Simulation summary

formula & space group & system & functional & softest optical mode frequency at q = 0 (negative if unstable) [cm^-1] \\
\hline
MgLu2Zn & P4/mmm & on the lattice of MgLa2Zn & MACE-MPA-0 (machine-learned potential) & 50.94 \\
AuCd2AlSe4 & I-42m & same cell size and shape as AgCd2AlSe4 & HSE06 & 11.40 \\
NaLi2N & I-4m2 & - & MACE-MPA-0 (machine-learned potential) & 151.4 \\
In2Ga2S3Se & P3m1 & at 4.5 GPa & r2SCAN+D3(BJ) & 32.85 \\